First-principles data

Ag (Fm-3m, cubic), rhodium impurity atoms dissolved by PBEsol on r2SCAN geometries (remark: the same calculation in r2SCAN missed its lab check on differences between solutes) → equilibrium activation enthalpy of vacancy-assisted diffusion, with its most stable site as the zero of energy 2.29 eV
Re (P6$_{3}$/mmc, hexagonal), hafnium impurity atoms dissolved by PBEsol on r2SCAN geometries (remark: the same calculation in r2SCAN missed its lab check on differences between solutes) → equilibrium activation enthalpy of vacancy-assisted diffusion, with its most stable site as the zero of energy 4.72 eV
Rh (Fm-3m), dissolved Y by PBEsol on r2SCAN geometries (remark: the same calculation in r2SCAN missed its lab check on differences between solutes) → equilibrium activation enthalpy of vacancy-assisted diffusion, with its most stable site as the zero of energy 3.59 eV
Zr (P6$_{3}$/mmc, hexagonal), gold impurity atoms dissolved by RPBE on r2SCAN geometries (remark: the same calculation in r2SCAN missed its lab check on differences between solutes) → equilibrium activation enthalpy of vacancy-assisted diffusion, with its most stable site as the zero of energy 2.70 eV